Simulation summary

* 1T-hafnium disulfide (P-3m1), two-dimensional structure, 2 layers: r2SCAN VBM depth below vacuum 6.69 eV
* CuAgIn<sub>2</sub>S<sub>4</sub> (Ama2): PBEsol volume per atom 22.3 A^3/atom
* ZrNbN2 (P-6m2), (11-20) surface, 4.6 Å film: PBE work function Φ 3.65 eV
* cubic indium arsenide (F-43m), neutral In<sub>As</sub>, 32-atom cell, In-rich: PBE formation enthalpy 1.66 eV
* Cd<sub>3</sub>S<sub>2</sub>Se (P-3m1): PBEsol E<sub>f</sub> -0.53 eV atom⁻¹
* HgZnS<sub>2</sub> (P2): r2SCAN calculated largest E<sub>g</sub> near the Fermi energy 0.695 eV, calculated E<sub>LUMO</sub> − E<sub>HOMO</sub> 0.695 eV
* WMoSi<sub>4</sub> (C2/m), (1 0 0)-oriented surface, 7.8 Å film: PBEsol specific surface energy 2.68 J/m²
* MoVSe<sub>4</sub> (P-6m2): r²SCAN+rVV10 density of states within about 0.4 eV of the Fermi energy 0.157 states/eV per atom, spin polarization near the Fermi level -23.05 %, maximum local spin moment 1.083 μB